Computed values

## Ru(PhEt)(chd) adsorbed on Ru(10-15) precovered with 5.9 O per nm², 1.69 nm² cell, PhEt: ethylbenzene, chd: 1,3-cyclohexadiene
rev-vdW-DF2 results
remark: a bond is so stretched that an adsorbate may be little more than its pieces; the layer rearranges into a higher form than its reference, and a lower one may exist; the search may have missed a lower arrangement of the layer
Bader charge on the adsorbate (net): -0.31 e
work-function difference between the surface with and without the adsorbate: -1.39 eV
ω_max of the adsorbate (harmonic): 3097 cm-1

## β-silicon nitride [P63/m, hexagonal], magnesium on the silicon site adjacent to carbon on the nitrogen site (MgSi–CN), in its lowest form at each charge
r2SCAN results
remark: the pair may not be bound; not checked against measurements
relaxation volume in charge state -2 with the Fermi level at the valence band maximum: 13.6 Å³
relaxation volume ΔV_rel of the -2 charge state, Fermi energy at the conduction band edge: 8.9 Å³

## Si-N bond cleavage in Si(NHSiH3)2F-NHSiH3 (silicon nitride cluster model) by CH3COOH in water, 3 further explicit waters, etchant at 1 mol/L, associative path
r²SCAN-D4/SMD//B3LYP-D4 results
remark: this method missed its lab check
Gibbs free energy of the reactant complex relative to the separated reactants at 25 °C: 24.1 kJ/mol
Gibbs energy of activation Δ‡G for TS1 measured from the isolated reactants (formation of the Si-O bond, 25 °C): 50.8 kJ/mol
Gibbs free energy change for forming the intermediate adduct from the separated reactants at 25 °C: 24.4 kJ/mol
Gibbs energy of the Si–N cleavage transition state (TS2) at 25 °C measured from the reactants at infinite separation: 42.9 kJ/mol
relative free energy of the product complex (PC) at 25 °C, with the sum of the isolated reactants set to zero: -13.1 kJ/mol

## hexagonal (wurtzite) ZnO(10-10), starting from the bare surface, with 2 F in place of O at 6.0 per nm², recoil ejection of ZnF from the surface, kick along the outward normal to the group ZnF as a whole with ligands that it shared with its neighbours, which has 1 Zn-O, 2 Zn-F and 1 F-Zn bonds to the surface and whose Zn lies 0.75 Å below the highest atom, 1.34 nm² cell at 0 K, one trajectory after a recoil of 12.09 eV, the departing fragment being the kicked atoms with any ligands that hung on them, less any that have broken away
r²SCAN molecular dynamics results
remark: may be off, as the trajectory didn't conserve energy well
E_⊥ of the departing fragment at 95.9 fs: 2.02 eV
E_⊥ of the departing fragment at 121.77 fs: 1.25 eV
E_⊥ of the departing fragment at 156.18 fs: 0.85 eV

## amorphous Ga-Zn mixed oxide with a molar Ga-to-Zn ratio of 5:1, Ga atom (bonded to 5 O; to 4 O without the defect; 2.33 Å from the defect) at an O vacancy holding one H (charge +1; as H on metal; the missing O was bonded to 3 Ga; nearest metals Ga at 1.6 Å, Ga at 1.9 Å, Ga at 2.3 Å, Ga at 3.2 Å and Ga at 3.6 Å)
LAK on r²SCAN geometries results
remark: such values missed their lab check; a learned potential made the glass; includes a lasting rearrangement of the glass
NQCC C_Q for Ga-71: 20.3 MHz

## silicon carbide [P63mc, hexagonal], primary knock-on silicon atom, 4H polytype, on one of the polytype's inequivalent sites, bonded to 4 C, 192-atom cell at 0 K, kicked about 3° off [11-20], 37° from pointing at a bonded neighbour, on a line that passes 0.2 Å from the Si atom 3.1 Å ahead
r²SCAN molecular dynamics results
greatest distance of the primary recoil atom from its original site for an initial kinetic energy of 35.7 eV: 2.40 Å
greatest distance of the primary recoil atom from its original site for an initial kinetic energy of 42.8 eV: 2.76 Å
greatest distance of the primary recoil atom from its original site for an initial kinetic energy of 51.4 eV: 3.47 Å
greatest distance of the primary recoil atom from its original site for an initial kinetic energy of 56.3 eV: 4.05 Å
greatest distance of the primary recoil atom from its original site for an initial kinetic energy of 61.6 eV: 3.87 Å

## the gas-phase protolysis MoCp2Cl2 + HI → MoCpCl2I + CpH
ωB97M-V//ωB97X-D3(BJ) results
remark: this method missed its lab check on activation energies
relative enthalpy of the triplet transition state for step 2 of 2 at 298 K (separated reactants = 0): 150.0 kJ/mol

## amorphous Ga-Zn mixed oxide with a molar Ga-to-Zn ratio of 1:2, H atom (neighbours Ga at 1.63 Å (which has 4 O), Zn at 1.77 Å (3 O); nearest O at 2.75 and 2.84 Å; H at 2.15 Å) at an O vacancy holding two H (charge 0; as two H on metals; the missing O was bonded to 2 Ga and 1 Zn; nearest metals Zn at 1.7 Å, Ga at 2.3 Å, Ga at 2.3 Å, Zn at 3.4 Å and Ga at 3.4 Å)
r2SCAN results
remark: such values missed their lab check, which had only other elements; a learned potential made the glass
electric quadrupole coupling constant C_Q of the ²H nucleus: 0.084 MHz
η (EFG): 0.14

## a Ge dangling bond (backed by three Si) near the interface of SiO2 on relaxed Si0.75Ge0.25(001), 0.5 Å into the Si0.75Ge0.25 from interface 2, total charge 0, reaction: Ge• + HF → Ge-F + H
LC-ωPBE results
remark: one path at one site in one model; not checked against measurements
energy barrier from the initial state to the transition state: 2.23 eV
backward barrier: 0.77 eV
ΔE_rxn: 1.46 eV

## monoclinic HfO2 [P21/c], N on O's site next to a vacancy of O, on the O site with 4 Hf neighbours at a mean 2.20 Å and the O site with 4 Hf neighbours at a mean 2.20 Å, net spin 1 μB at charge 0 and 0 μB at charge -1, in a metastable form at charge 0
r2SCAN results
configuration coordinate displacement ΔQ for the 0/-1 transition: 2.74 amu^½ Å
largest shift in atomic position between the relaxed 0 and -1 charge states: 0.09 Å

## Ti2N [P42/mnm], interstitial Br, another low site, Br takes a site of N and pushes that atom out, Br next to 6 Ti, host N displaced off the lattice sites, 0.04 Å from the nearest ideal N site
RPBE on rescaled r²SCAN geometries results
remark: not checked against measurements
energy relative to the most stable r2SCAN site (Br with 8 Ti and 4 N neighbors) excluding zero-point energy: 0.00 eV

## rhenium cluster (n = 4) on a bare ZrN(100) substrate, lowest form found, unreacted with the surface
PBEsol results
remark: the same calculation in r2SCAN+rVV10 missed its lab check
binding energy per atom relative to isolated adatoms (positive = bound): 1.70 eV
energy to remove one atom from the cluster as an isolated adatom: 3.23 eV
formation energy per metal atom (reference: bulk metal): 2.26 eV
binding energy per atom relative to free atoms (positive = bound): 6.53 eV
energy required to break up into separate 2- and 2-atom clusters on the surface: 3.50 eV

## 3C polytype of SiC (F-43m) with selenium substituting for 3.12% of the carbon at a dopant density of 1.5×10²¹ cm⁻³, periodic array of neutral dopants, at the undoped r2SCAN lattice, no spin-orbit coupling
TASK on r²SCAN geometries results
remark: the same calculation in HSE06 missed its lab check; the Fermi level is uncertain
Fermi level position above the VBM: 2.594 eV

## clean 2×1-reconstructed Si(001) surface, band of the Si-N stretch of NH2 bonded to Si (one mode per cell) at the reacting site after the step NH3(g) → NH2* + H* (at the two atoms of one dimer (bare Si and bare Si)), 2.4 nm² cell
r²SCAN+rVV10 results
remark: the product may have lower forms
bond length averaged over the stretching bonds: 1.719 Å
longitudinal Cartesian force constant between the bonded atoms: 22.6 eV/Å²

## the gas-phase reaction HfCl(OMe)3 → Hf(OMe)3 + Cl
a collision-limit estimate on r²SCAN-D4//PBE0-D3(BJ) results
remark: not checked against measurements
log₁₀ of the upper-bound high-pressure-limit rate coefficient in s⁻¹ at 200 °C: -39.1
log₁₀ of the upper-bound high-pressure-limit rate coefficient in s⁻¹ at 300 °C: -29.2
log₁₀ of the upper-bound high-pressure-limit rate coefficient in s⁻¹ at 400 °C: -22.1

## amorphous phase of In-Ga-Zn-O with 1:3:6 cation stoichiometry, O atom (bonded to 1 Ga and 2 Zn; 2.80 Å from the defect) at interstitial H (charge -1; as H on metal; nearest metals Zn at 1.7 Å, Zn at 1.8 Å, Zn at 1.9 Å, Zn at 2.4 Å and Ga at 3.1 Å)
HSE06 on r²SCAN geometries results
remark: such values missed their lab check; a learned potential made the glass; usually not the lowest form at this charge; includes a lasting rearrangement of the glass
¹⁷O NMR quadrupolar coupling parameter C_Q: 5.18 MHz

## cobalt disilicide [Fm-3m, cubic], fluorite-type structure, in shear on (111) along [11-2], other stresses relaxed
r2SCAN results
remark: not checked against measurements; approximate; only a few wavevectors were tested
critical true stress σ_c (elastic instability occurs first): 16.6 GPa
engineering shear strain γ at first instability: 20.2 %

## gas-phase proton-transfer reaction SiHCl3 + CH3CH2OH → SiHCl2OCH2CH3 + HCl
CCSD(T)//ωB97X-D3(BJ) results
remark: the same calculation in ωB97M-V missed its lab check on activation energies; part of the path wasn't followed, so the barrier may be higher
Δ‡H at 298 K (singlet PES, referenced to separated reactants): 47.4 kJ/mol

## clean (110) facet of rutile SnO2, band of the Hf-Cl stretch of Cl bonded to Hf (one mode per cell) at the reacting site after the step HfCl4 → HfCl3* + Cl*, 1.3 nm² cell
rev-vdW-DF2 results
remark: the product may have lower forms
bond length averaged over the stretching bonds: 2.312 Å

## ordered Mg0.125Zn0.875Se [F-43m, cubic], lithium on the magnesium site (LiMg), an ordered alloy, in the growth that favours it most, with chemical potentials relative to the elements of -2.13 eV for Li and -2.91 eV for Mg
r²SCAN with HSE06 band edges + a hydrogenic model with r²SCAN's band mass results
remark: not checked against measurements
E_f(q = 0, E_F = E_VBM): 1.10 eV

## ordered Hf0.5Zr0.5O2 [Pc, monoclinic], hydrogen interstitial defect adjacent to tungsten on the hafnium site (H_{i}–W_{Hf}), net spin 1 μB at charge -2 and 0 μB at charge -3, in a metastable form at charge -2
DD-r²SCAN results
remark: the host also self-traps holes; such values missed their lab check
vertical luminescence energy for valence-band hole capture, initial defect charge -3: 4.28 eV
vertical excitation energy from the VBM to the defect level, initial charge state -2: 6.23 eV

## the reaction Ir(EtCp)(cod)* + O* → Ir(cyclo[C(CHCH3)CHCHCHCH])(cod)* + OH* on Ir(211), cod: 1,5-cyclooctadiene
harmonic transition-state theory on r²SCAN+rVV10//rev-vdW-DF2 results
remark: the same calculation in rev-vdW-DF2 missed its lab check on barriers; an adsorbate's ring lies on the surface, and has nearly left its metal; a lower path, on which other bonds change too, may exist; the barrier may be far too high, as the path may not begin at the reactant's lowest pose
log₁₀(k_1/s⁻¹), forward step, per site with θ = 1 for each adsorbed reactant, T = 200 °C: -6.7
log₁₀(k_1/s⁻¹), forward step, per site with θ = 1 for each adsorbed reactant, T = 300 °C: -3.1
log₁₀(k_1/s⁻¹), forward step, per site with θ = 1 for each adsorbed reactant, T = 400 °C: -0.6
log10 of the site-normalized backward rate constant in s⁻¹ at unit coverages, 300 °C: -11.3

## hydroxylated (0001) surface of hexagonal La2O3 with 10.0 OH groups per nm², Al atom (in C3H7AlO; bonded to O, and to 3 O of the surface) of the adsorbed product of the step O-H* + O-AlMe(OiPr)* → (O)2Al(OiPr)* + CH4 (earlier: AlMe2(OiPr) monomer binds at O-H and loses Me as CH4), coverage 0.83 per nm²
r²SCAN on r²SCAN+rVV10 geometries results
remark: one of several forms of this termination; the surface is metastable, as it has a lower form; the product may have lower forms
atoms-in-molecules (AIM) charge on Al in the ground state: 2.46 e

## aqueous conversion of [CeO(C2H5NO2)(H2O)5]²⁺ (pentagonal bipyramidal, singlet, ligand bound by 1 carboxyl O, protonated at amine N) to [CeO(C2H5NO2)(H2O)4]²⁺ (pentagonal bipyramidal, singlet, ligand bound by 2 carboxyl O, protonated at amine N), balanced by liquid water; ligand, in any protonation state: glycinate
LC-ωPBE-D3(BJ)/SMD//B3LYP-D4 with no outer waters results
remark: not checked against measurements
standard Gibbs energy change at 25 °C: -9.2 kJ/mol